Formula, Symmetry, Case, Functional, Surface formation energy [J/m^2]
Co3Ni4, "I4/mmm, No. 139", "(1 0 1) facet, outermost layer Ni, subsurface Co, Ni, Co, Ni and Co", r2SCAN meta-GGA, 2.57
Ba2YbSbO6, Fm-3m, "(110) surface, ending in 2 O over Ba2YbSbO2", r2SCAN meta-GGA, 1.59
Ca2Pd2Al, C2/c, "(110) surface, ending in Ca over Pd", r2SCAN meta-GGA, 0.94
Zr6C3N2, C2/m, "(001) surface, ending in half a plane of N over 3 Zr", r2SCAN meta-GGA, 2.40
Sr3AlSb3, "Cmce, No. 64", "(1 0 0) facet, outermost layer 2 Sr, subsurface 2 Sb", r2SCAN+rVV10, 0.49
LaPt2Sn2, "P21/m, No. 11", "(1 0 0) facet, outermost layer Sn, subsurface PtSn", r2SCAN meta-GGA, 0.95
SmCoGa5, P4/mmm, "(101) surface, ending in half a plane of Sm over Ga", r2SCAN meta-GGA, 1.35
alpha-selenious anhydride, -, "(1 1 0) facet, outermost layer a half-occupied layer of O, subsurface a half-occupied layer of Se, a half-occupied layer of O, a half-occupied layer of Se, 2 O, a half-occupied layer of O and Se", r2SCAN+rVV10, 0.53